Simulation summary

formula	space group	case	functional	conduction band minimum below the vacuum level [eV]
β-MgSO₄(100)	-	terminated by a half-occupied layer of Mg over 3 O, from the bulk band edges	DFT-HSE06	0.50
monoclinic C₁₂H₈Ca₂O₆(011)	P2₁/c, No. 14	terminated by HO over H, CH, C (out of CH), C (out of CHO) and H₂O, from the bulk band edges	r2SCAN+rVV10	3.31
CuAu-I-type Ga₂SbAs(001)	-	terminated by a half-occupied layer of Ga over Sb, from the bulk band edges	r2SCAN+rVV10	4.14
orthorhombic ScSbTe₃(102)	Pnma, No. 62	terminated by Sb (out of SbTe₃) over Te, 2 Te (out of SbTe₃), Sc and Te, from the bulk band edges	DFT-HSE06	3.48